Simulation summary

r2SCAN+D3(BJ) run on HfTaTe4 (#164), neutral Hf vacancy defect (Vac(Hf)), 24-atom cell, from the pure elements finished: formation energy = 4.58 eV
PET-OMat-S (machine-learned potential) run on ScZnInO4 (#160), neutral Zn-on-In antisite (Zn(In)), 28-atom cell, from the pure elements finished: formation energy = 2.40 eV